Computed values

Compound & Space group & Case & Theory & Remark & Formation energy [eV] \\
\hline
Cr2O3 & R-3c & neutral Cr interstitial, 40-atom cell, Cr-rich & rSCAN & doubtful: it includes the strain energy of another functional's geometry & 5.3 \\